| formula | system | functional | remark | ΔE<sub>seg</sub> vs. mid-slab site (< 0 if segregation is favored) [eV per Al] |
|---|---|---|---|---|
| freestanding GaN thin film with (0001) orientation and 7 cation layers derived from the wurtzite structure (P63mc) | 2×2 cell, with 3 × (OH⁻ added on the positive face and H⁺ added on the negative face), doped with 1 Al for Ga per 35 Å² cell, dopants in the outermost cation layer at the polarization's negative face | r2SCAN on r2SCAN+rVV10 geometries | the same calculation in r2SCAN+rVV10 missed its lab check | -0.009 |
| freestanding (110)-oriented rutile SnO<sub>2</sub> (P42/mnm) film 6 cation layers thick | 2×1 cell, bare, doped with 2 Al for Sn and 1 O vacancy per 43 Å² cell, dopants in the outermost cation layer | r2SCAN on r2SCAN+rVV10 geometries | the same calculation in r2SCAN+rVV10 missed its lab check | -0.287 |